- cubic Al [Fm-3m, No. 225], Hf on a lattice site: r2SCAN local magnetic moment on Hf 0 Bohr magnetons, relaxation volume 7.4 Å³, shortest hafnium-aluminum distance 2.85 Å